BAl2InN3P [Amm2] / PET-OMat-S (machine-learned potential) / excess enthalpy over a mechanical mixture of Amm2 BAl3N3P and Amm2 BIn3N3P -7.662 meV atom⁻¹